Crystal  Case  Theory  Remark  Binding energy (positive if bound) relative to 2 separate atoms of interstitial H 4.5 Å into the amorphous Al₂O₃, Fermi level at the VBM of amorphous InGaZn₄O₇ [eV]  Binding energy (positive if bound) relative to 2 separate atoms of interstitial H 4.5 Å into the amorphous Al₂O₃, Fermi level at mid-gap of amorphous InGaZn₄O₇ [eV]
complex of one oxygen vacancy and 2 hydrogen atoms near the a-Al₂O₃/a-InGaZn₄O₇ interface  0.1 Å into the amorphous Al2O3 from interface 1  r2SCAN meta-GGA  one site in one model; a nearby site is lower; a lower state of another sort isn't counted; a lower structure may be missing; the passivant doesn't stay bonded at the defect; not checked against measurements  -1.87  -1.87